Computed values

Q: What does PET-OMat-S (machine-learned potential) give for a (010) slab of AlGa3N4 in Cm (7.9 Å thick layer)?
A: The γ_surf is 1.82 J m⁻².

Task: estimate the N12 result for nitrogen substituting for sulfur (N(S)) (site 2 of 3) in Pb6S5Se in P-3m1 (substitution level 1/15) (remark: doubtful: it includes the strain energy of another functional's geometry).
Answer: substitution energy E_sub 3.73 eV